Computed values

## a-InGaZnO4, O atom (neighbours Zn at 1.93 Å (which has 4 O), Zn at 1.97 Å (4 O), Zn at 2.10 Å (4 O), In at 2.10 Å (5 O); 2.32 Å from the defect) at an O vacancy holding one H (charge -1; as H on metal; the missing O was bonded to 1 Ga and 3 Zn; nearest metals Zn at 1.8 Å, Zn at 1.9 Å, Zn at 2.0 Å, Ga at 3.0 Å and In at 3.3 Å)
HSE06 ΔSCF on r2SCAN geometries results
remark: not checked against measurements; a learned potential made the glass; it may ionize in a larger cell; metals trap two of the electrons, and in HSE06 such forms are almost never as stable as charge +1; without the cell's charged background, about 0.2 eV higher per unit of positive charge
core-electron binding energy shift ΔCEBE of O 1s from the O mean in the defect-free film: -0.88 eV